1. CH3CH* → CH3C* + H* on D0₂₃-ZrAl3(110), Al-terminated: rev-vdW-DF2 (remark: this method missed its lab check) activation energy (E_a) relative to the adsorbed reactant state 1.13 eV
2. amorphous In-Ga-Zn oxide (In:Ga:Zn = 1:3:6), Zn atom (bonded to 4 O; 3.28 Å from the defect) at an O vacancy holding one H (charge +1; as H on metal; the missing O was bonded to 1 Ga and 3 Zn; nearest metals Zn at 1.8 Å, Zn at 1.8 Å, Zn at 2.7 Å, Zn at 2.9 Å and Ga at 2.9 Å): HSE06 on r2SCAN geometries (remark: such values missed their lab check; a learned potential made the glass; includes a lasting rearrangement of the glass) ⁶⁷Zn quadrupole coupling C_Q (eQV_zz/h) 16.0 MHz
3. a free-standing (100) film of 6 cation layers cut from antipolar orthorhombic (Pbca) Hf0.5Zr0.5O2, indexed on a 10.0 × 5.2 × 5.1 Å cell, Hf and Zr in alternate planes, with 2 HF taken up on each face per 27 Å² cell: HSE06 on r2SCAN+rVV10 geometries (remark: not checked against measurements; sensitive to the arrangement of H; the k-mesh can miss a band edge) ionisation potential averaged over the two faces 8.92 eV, electron affinity referenced to the mean vacuum level of the two surfaces 3.16 eV, calculated bandgap (counting any surface states) 5.76 eV
4. cubic scandium sesquioxide, Mg-F pair (MgSc–FO), minimum-energy configuration at every charge state: HSE06 (remark: the pair may not be bound; not checked against measurements) thermodynamic transition level ε(0/-2) relative to the valence band maximum at a hydrostatic volumetric strain of -1.5% 5.659 eV, thermodynamic transition level ε(0/-2) relative to the valence band maximum at a hydrostatic volumetric strain of +1.5% 5.561 eV, (0/-2) transition level above the valence band maximum under -2% biaxial (001) in-plane strain, for the lowest-energy orientation 5.621 eV, (0/-2) transition level above the valence band maximum under +2% biaxial (001) in-plane strain, for the lowest-energy orientation 5.450 eV, CTL (0/-2) from the valence band edge at -1% strain, [110] uniaxial loading, most favourable orientation 5.605 eV, CTL (0/-2) from the valence band edge at +1% strain, [110] uniaxial loading, most favourable orientation 5.574 eV